First-principles data

Formula & Symmetry & Case & Theory & Remark & Mean atomic volume [Å3/atom] \\
\hline
Be4SO3 & Amm2 & +2% biaxial strain in the (001) plane & optB86b-vdW & - & 9.3 \\
rhombohedral MgZn3S2Se2 & R3m & -1% [0001] uniaxial strain & DFT (PBEsol) & - & 21.5 \\
monoclinic Cd6S5Te & Cm & - & DFT (PBEsol) & - & 26.1 \\
hexagonal Ta2Al & P63/mmc & - & EAM (force field) & - & 17.8 \\
monoclinic TaVC & Cm & - & SCAN+rVV10 & - & 12.2 \\
rhombohedral Ba2CuZn & R3m & at 3 GPa & SevenNet-l3i5 (machine-learned potential) & - & 31.2 \\
CuGaAl2 & Cmcm & - & hybrid DFT (HSE06) & - & 15.9 \\
cubic MnIr3 & Pm-3m & - & hybrid DFT (HSE06) & doubtful & 14.1 \\